We ran RPBE on r2SCAN geometries on Fe migration by the vacancy mechanism in NiSi2 (Fm-3m) (on Ni's site, paired with a vacancy of Ni, rich limits set by the pure elements or spontaneous vacancies, ignoring other compounds) (remark: the same calculation in r2SCAN missed its lab check; diffusion in real samples may be far faster) and found that its activation energy of diffusion with equilibrium vacancies (Ni-rich) is 6.12 eV and its activation energy of diffusion with equilibrium vacancies (Si-rich) is 5.18 eV.
We ran r2SCAN on Zr diffusion along the coincidence interface of Mo(001) with TiN(001) (matched at 8:9 surface cells, rotated by 45°, TiN strained by -0.7% and -0.7%) (remark: this method missed its lab check; an idealized interface) and found that its energy of the substitutional Zr above the most stable state of Zr there is 0.00 eV and its energy of the pair of substitutional Zr and a vacancy on Mo sites above the most stable state of Zr there is 1.01 eV.